fluorinated monoclinic HfO2(-111), with 18.3 F per nm², surface Hf atom (bonded to 3 O and 4 F, and to O of the adsorbate; 2.2 Å below the adsorbate-free surface's top heavy atom) beside intact adsorbed W(CO)6, coverage 0.76 per nm² by PBEsol ΔSCF on r2SCAN+rVV10 geometries (remark: its lab check passed, but had no case like this; the surface is metastable, as it has a lower form; its calibration, in a metal, may not carry over; a bond of the surface opens; less sure, as electrons probably drifted into a level that the hole pulls down; less sure for a transition metal in a compound) → Hf 4f7/2 binding energy (referenced to the vacuum level of the adsorbate-free surface, calibrated to one measured line) 24.22 eV
wurtzite GaN (P63mc), Li on Ga's site next to Mn on Ga's site, charge 0, spin 1, about Cs symmetry, nucleus: Li with 4 N at 1.98 to 2.27 Å, part of the defect, 3.24 Å from the atom with the most spin by DD-PBE0 on HSE06 geometries → ⁷Li Fermi contact coupling A_iso 0.72 MHz, anisotropic ⁷Li hyperfine constant b (A∥ = a + 2b) 0.89 MHz, quadrupole coupling constant χ(⁷Li) -0.26 MHz, net spin within the atom's Voronoi cell 0.003 electrons
amorphous Ga-Zn-O with Ga:Zn = 1:1, Zn atom (neighbours O at 1.89, 1.92, 2.06 and 2.48 Å; nearest metal Ga at 2.90 Å; 3.07 Å from the defect) at an O vacancy (charge +2; the missing O was bonded to 1 Ga and 3 Zn; nearest metals Ga at 2.2 Å, Zn at 2.7 Å, Zn at 2.8 Å, Zn at 2.8 Å and Zn at 3.1 Å) by r2SCAN ΔSCF (remark: not checked against measurements; a learned potential made the glass; includes a lasting rearrangement of the glass; without the cell's charged background, about 0.2 eV higher per unit of positive charge) → zinc 2p core-level binding energy minus its mean value in the film without defects 0.65 eV
(111) face of bare rhodium, ordered monolayer of the carboxylic acid C12H22O2 (R-COOH → RCOO* + ½ H2, R = undec-10-enyl), 5.36 molecules per nm², 1 per cell by BEEF-vdW on rev-vdW-DF2 geometries (remark: not checked against measurements) → grafting energy per molecule from the vapour onto the ungrafted surface (favourable when negative) -1.25 eV, Φ_bare 5.36 eV
one gallium atom on an unsupported 1H-WS2 monolayer with two neighbouring columns of sulfur removed, where it lands, in a periodic sheet of 77 atoms by HSE06+rVV10 on r2SCAN+rVV10 geometries → E_HOMO vs. vacuum level on the side with the atom -5.62 eV, lowest unoccupied eigenvalue aligned to the electrostatic vacuum potential on the atom's side -4.70 eV
H/Ge(110) at a coverage of one H on every top-layer Ge atom, etch step (*Ge)(*GeH)2Ge• + SF4(g) → (*Ge)(*GeH)2GeF + SF3(g) (the dangling bond taking F from SF4), 1.36 nm² cell by r2SCAN+rVV10 → ZPE correction to the activation energy from the adsorbed state -0.04 eV, zero-point energy difference, transition state minus isolated reactants -0.04 eV, ZPE correction to the reactant adsorption energy 0 eV
H–I bond cleavage (HI* → H* + I*) on the F-covered (14.5 atoms/nm²) Si termination of tetragonal WSi2(112), 1.24 nm² cell by harmonic transition-state theory on RPBE//rev-vdW-DF2 (remark: the surface itself rearranges; the layer rearranges into a lower form than its reference; the layer has a lower arrangement that the search missed; counts from the reactant's rearranged layer; the top may be too high, as its layer is in a higher form than the reactant's; may include a further rebuilding of the surface) → log10 of the forward rate coefficient in s⁻¹ at 200 °C -2.0, log10 of the forward rate coefficient in s⁻¹ at 300 °C 0.4, log10 of the forward rate coefficient in s⁻¹ at 400 °C 2.1
hexagonal lanthanum oxide (P-3m1, no. 164), lanthanum-site vanadium, charge +1, spin 1/2, about Cs symmetry, nucleus: La with 7 O at 2.37 to 2.72 Å, 3.97 Å from the atom with the most spin, mean of 2 alike by PBEsol on HSE06 geometries (remark: hardly checked against measurements for such a metal; the isotropic part lacks core polarization) → isotropic part of the ¹³⁹La hyperfine tensor -3.31 MHz, lanthanum-139 axial hyperfine parameter b (with A∥ = a + 2b) -0.30 MHz
Ga_Si near the interface of the Si3N4-capped polar faces of GaN, 4.0 Å into the amorphous Si3N4 from interface 1, the Ga face, (0001), of GaN against Si3N4, at a site bonded to 4 N by TASK (remark: one site in one model; shallow levels aren't counted; its rebonding leaves an atom further out short of a bond) → equilibrium charge state with EF = E_VBM of GaN 1 e, stable charge state at the CBM of GaN -1 e
the gas-phase protolysis HfCl4 + HBr → HfBrCl3 + HCl by transition-state theory with Eckart tunneling on PBE0-D3(BJ)//ωB97X-D3(BJ) (remark: the same calculation in ωB97M-V missed its lab check on rates) → decadic logarithm of the reaction rate constant in cm³ per molecule per second at 100 °C in the high-pressure limit -14.9, decadic logarithm of the reaction rate constant in cm³ per molecule per second at 200 °C in the high-pressure limit -14.4, decadic logarithm of the reaction rate constant in cm³ per molecule per second at 300 °C in the high-pressure limit -14.0, decadic logarithm of the reaction rate constant in cm³ per molecule per second at 400 °C in the high-pressure limit -13.8
α-Al2O3 (R-3c), Si on Al's site next to Y on Al's site, charge 0, spin 1/2, about C3 symmetry, nucleus: Y with 6 O at 2.14 to 2.17 Å, part of the defect, 2.78 Å from the atom with the most spin by r2SCAN on HSE06 geometries (remark: this charge is never the stable one) → net spin within the atom's Voronoi cell 0.060 electrons
amorphous Al3O3N, reaction Al-N + H2 → Al-H + H-N of one molecule with one Al-N bond, at one 1.85 Å bond picked as typical, with the attacked Al bonded to 2 O and 2 N, and the leaving N to 4 Al at angles of 85°, 107° and 125° to the bond by PBE0-D3(BJ) on r2SCAN+rVV10 geometries (remark: barely checked against measurements; a learned potential made the glass; other bonds change too; probably about 0.2 eV too low, to judge by coupled cluster on molecules; the search is unsure in glasses with a metal; the attacked bond doesn't fully break) → relative TS energy ΔETS (w.r.t. the gas-phase reactant and guest-free glass) 2.53 eV
(110) face of bare copper, ordered monolayer of the phosphonic acid C10H6F17O3P (R-PO(OH)2 → RPO3H* + ½ H2, R = 1H,1H,2H,2H-perfluorodecyl), 2.79 molecules per nm², 1 per cell by BEEF-vdW on rev-vdW-DF2 geometries (remark: not checked against measurements) → Φ_bare 4.65 eV
polar o-HfO2 with 6.25% of the cations replaced by La and 1.56% of the O sites left vacant as compensation, clamped to the polar phase's (001) plane at -3% biaxial strain, in its own lowest orientation, one quasi-random Hf30La2O63 cell by PBEsol (remark: not checked against measurements) → shortest pseudocubic lattice parameter 4.892 Å, median of the three pseudocubic lattice parameters 5.101 Å, longest cell edge in the pseudocubic setting 5.319 Å
amorphous HfO2 film on amorphous InGaZnO4, O atom (bonded to 1 Zn at 1.95 Å and 2 In at 2.01 to 2.06 Å; 5.6 Å from the defect's centre; 4.5 Å into the amorphous InGaZnO4 from the other interface) at an O vacancy (charge 0; 6.3 Å into the amorphous InGaZnO4 from the interface) in a stack by PBEsol ΔSCF on HSE06 geometries (remark: atoms' shifts narrowly missed their lab check; one small model of the interface; includes a wider rearrangement of the stack) → O 1s core-level shift with respect to the mean binding energy in the interior of a-InGaZnO4 without the defect -0.79 eV, O 1s initial-state shift with respect to the average binding energy in the interior of the amorphous InGaZnO4 without the defect -0.77 eV, final-state contribution to the O 1s core-level shift relative to the mean line inside defect-free amorphous InGaZnO4 -0.02 eV
BCl3 on the pristine TiO2-terminated (001) surface of tetragonal SrTiO3, coverage 0.83 per nm², intact by r2SCAN+rVV10 (remark: not checked against measurements; the real surface's reconstruction is left out) → adsorption energy (negative if bound) -2.58 eV
rutile (titanium dioxide), titanium-site rhodium, charge 0, spin 1/2, about C2h symmetry, nucleus: O with 2 Ti at 1.93 to 1.98 Å and 1 Rh at 1.98 Å, 1.98 Å from the atom with the most spin, mean of 2 alike by DD-PBE0 on HSE06 geometries → a_iso(¹⁷O) -3.10 MHz, ¹⁷O dipolar hyperfine coupling T (A∥ = a_iso + 2T) -8.87 MHz, ¹⁷O quadrupolar coupling constant CQ -4.82 MHz, net spin within the atom's Voronoi cell 0.048 electrons
reaction Ru(EtCp)(dmpd)* → Ru(dmpd)* + (EtCp)* on Ru(10-11), dmpd: 2,4-dimethylpentadienyl by optB88-vdW//rev-vdW-DF2 (remark: the same calculation in rev-vdW-DF2 missed its lab check; a lower path, on which other bonds change too, may exist; DFT didn't follow the whole path) → Ea from the adsorbed reactant 1.29 eV, ETS − E(gas-phase reactant) -0.46 eV
freestanding (001)-oriented monoclinic Hf0.5Zr0.5O2 (P21/c) thin film with a thickness of 6 cation layers, Hf and Zr in alternate planes, 2×1 cell, bare, doped with 2 N for O and 1 O vacancy per 53 Å² cell, dopants in the second cation layer at the face with the lower vacuum level before doping by one-shot HSE06 on r2SCAN+rVV10 orbitals and geometries (remark: not checked against measurements; the k-mesh can miss a band edge) → ionization potential, face with the higher vacuum level before doping 8.08 eV, ionisation energy at the face with the lower vacuum level before doping 7.75 eV, EA, face with the higher undoped vacuum level 3.48 eV, EA of the face with the lower vacuum level before doping 3.15 eV, calculated band gap (counting any surface states) 4.6 eV
a free-standing (100) film of 7 cation layers cut from antipolar orthorhombic (Pbca) ZrO2, indexed on a 10.1 × 5.3 × 5.1 Å cell, bare by r2SCAN on r2SCAN+rVV10 geometries (remark: not checked against measurements) → absolute vacuum-level difference between the two surfaces 0.18 eV
gaseous IrCp(CO), name: carbonyl(cyclopentadienyl)iridium by binary-encounter-Bethe (BEB) theory on G0W0 levels//ωB97X-D3(BJ) (remark: not checked against measurements; a ground state's spin is unsure) → maximum total EI cross section 22.3 Å², position of the maximum in the electron ionisation cross-section 73 eV
splitting of surface-bound Si3H8 into adsorbed SiH3SiH2SiH2 and one hydrogen adatom on the silicon-terminated (110) face of Mo3Si precovered with 14.8 fluorine atoms per square nanometer, 1.35 nm² cell by RPBE//rev-vdW-DF2 (remark: the surface itself rearranges; the layer rearranges into a lower form than its reference; the layer has a lower arrangement that the search missed; counts from the reactant's rearranged layer; the top may be too high, as its layer is in a higher form than the reactant's; may include a further rebuilding of the surface) → activation barrier for the back reaction starting from separately adsorbed products 0.89 eV
clean (110) surface of tantalum, Si atom (bonded to 3 C and Cl) of intact adsorbed SiMe3Cl, coverage 0.81 per nm² by r2SCAN on r2SCAN+rVV10 geometries (remark: at best metastable, as a reacted form is lower) → ground-state q_Bader(Si) 2.73 e
shorted Hf0.5Zr0.5O2-based FeCAP (Pca21 phase, (001) orientation) with CoSi2(001) electrodes terminated by silicon, 8 cation planes thick, ordered alloy, fluorite-type CoSi2 strained to fit the film, abrupt single-domain model, polarization counted from cubic fluorite, with 1/2 O added for each outermost cation at its top interface, at the bottom electrode by PBEsol with a finer k-mesh on r2SCAN+rVV10 geometries (remark: the same calculation in r2SCAN+rVV10 missed its lab check; the electrode is strained by up to 5.1%; includes any change in the interface's bonding) → ferroelectric modulation of the electron barrier height (polarisation away from minus towards the electrode) -0.25 eV